First-principles data

crystal & space group & system & theory & result \\
\hline
rhombohedral AgTlSe$_{2}$ & R$\bar{3}$m, #166 & (11$\bar{2}$0)-plane biaxial strain: +2.4%, cell clamped out of plane & GGA-PBEsol & mean distance to the nearest neighbour 2.796 Å; shortest distance from Se to its first shell of neighbours 2.729 Å; longest distance from Se to its first shell of neighbours 3.000 Å \\
Fr2LuAgBr6 & Fm-3m & +1.5% uniaxial strain along [110], other dimensions held & r²SCAN & mean distance to the nearest neighbour 3.004 Å; shortest distance from Ag to its first shell of neighbours 2.863 Å; longest distance from Ag to its first shell of neighbours 2.902 Å \\
VAsP & C2/m & on the lattice of NbAsP & r²SCAN & mean distance to the nearest neighbour 2.544 Å; mean distance from the V site to its 9 nearest neighbours 2.654 Å \\
tetragonal AgPt & P4/nmm, #129 & cell parameters taken from RuPt & r²SCAN & mean distance to the nearest neighbour 2.712 Å; mean distance from the Ag site to its 12 nearest neighbours 2.735 Å \\
rhombohedral Mn$_{3}$ZnS$_{2}$Te$_{2}$ & R3m, #160 & cell parameters taken from Cd$_{3}$ZnS$_{2}$Te$_{2}$ & HSE & mean distance to the nearest neighbour 2.551 Å; mean distance from the Mn site to its 4 nearest neighbours 2.669 Å \\
trigonal CsScGeBr$_{6}$ & P312, #149 & +3% [11$\bar{2}$0]/[0001] shear strain & r²SCAN & mean distance to the nearest neighbour 2.780 Å; shortest distance from Br to its first shell of neighbours 2.658 Å; longest distance from Br to its first shell of neighbours 2.801 Å \\
monoclinic Zn$_{2}$Ge$_{2}$Bi$_{3}$As & C2, #5 & cell parameters taken from Zn$_{2}$Sn$_{2}$Bi$_{3}$As & r²SCAN & mean distance to the nearest neighbour 2.643 Å; mean distance from the Ge site to its 4 nearest neighbours 2.767 Å \\
TaPd2 & Immm & -2.25% biaxial strain in the (100) plane, other dimensions held & r²SCAN & mean distance to the nearest neighbour 2.731 Å; shortest distance from Ta to its first shell of neighbours 2.731 Å; longest distance from Ta to its first shell of neighbours 2.874 Å \\
monoclinic NbS$_{2}$Cl$_{2}$ & C2/m, #12 & cell parameters taken from NbSe$_{2}$Cl$_{2}$ & r²SCAN+D3(BJ) & mean distance to the nearest neighbour 2.339 Å; mean distance from the S site to its first shell of neighbours 2.013 Å \\
trigonal Pt$_{3}$SSe$_{2}$Te$_{3}$ & P3m1, #156 & +3% strain along [1$\bar{1}$00], no Poisson relaxation & r²SCAN+D3(BJ) & mean distance to the nearest neighbour 2.588 Å; shortest distance from Te to its first shell of neighbours 2.631 Å; longest distance from Te to its first shell of neighbours 2.667 Å \\
SnGeS4 & P-42c & on the lattice of SnGeSe4 & GGA-PBEsol & mean distance to the nearest neighbour 2.288 Å; mean distance from the S site to its 2 nearest neighbours 2.356 Å \\
NaInSi & P4/nmm & on the lattice of NaAlSi & GGA-PBEsol & mean distance to the nearest neighbour 2.764 Å; mean distance from the In site to its 4 nearest neighbours 2.702 Å \\